V<sub>4</sub>CrFe intermetallic [P4/mmm, No. 123]
functional: r2SCAN
remark: without LO-TO splitting
highest zone-center phonon: 347 cm-1

potassium dichloroiodate (KICl<sub>2</sub>) [R-3m, No. 166], on the lattice of RbICl2
functional: PBEsol
remark: without LO-TO splitting
highest zone-center phonon: 261 cm-1

calcium manganese chromium selenide (CaMnCr<sub>4</sub>Se<sub>8</sub>) [F-43m, No. 216], -0.5% uniaxial strain along [111]
functional: PET-OMat-S (machine-learned potential)
remark: without LO-TO splitting
highest zone-center phonon: 271 cm-1

rubidium (Rb) [Fddd, No. 70]
functional: PBEsol
remark: without LO-TO splitting
highest zone-center phonon: 52 cm-1

IrAl5 [Pmmm]
functional: HSE06
remark: without LO-TO splitting
highest zone-center phonon: 406 cm-1

Li2HgGeS2Se2 [C2, #5]
functional: r2SCAN
remark: without LO-TO splitting
highest zone-center phonon: 386 cm-1

GaGeP [P3m1, No. 156], +3% shear strain between [0001] and [11-20]
functional: Hartree-Fock+SOC
remark: without LO-TO splitting
highest zone-center phonon: 415 cm-1

Al2AsPSe8 [P1], on the lattice of Sc2AsPSe8
functional: r2SCAN+D3(BJ)
remark: without LO-TO splitting
highest zone-center phonon: 436 cm-1